DFT results

Compound	Case	Method	Remark	Activation energy for migration of the Co–vacancy pair on Ru sites along [2$\bar{1}$$\bar{1}$0] [eV]	Activation energy for migration of the Co–vacancy pair on Ru sites along [01$\bar{1}$0] [eV]	Barrier to cobalt migration by an interstitial or interstitialcy mechanism along [2$\bar{1}$$\bar{1}$0] [eV]	Barrier to cobalt migration by an interstitial or interstitialcy mechanism along [01$\bar{1}$0] [eV]
Co diffusion along the coincidence interface of Ru(0001) with Si-terminated 3C-SiC(111)	matched at 4:3 surface cells, rotated by 30°, SiC strained by 1.4% and 1.4%	DFT (PBEsol)	the same calculation in r2SCAN missed its lab check; an idealized interface	1.66	1.66	1.01	1.01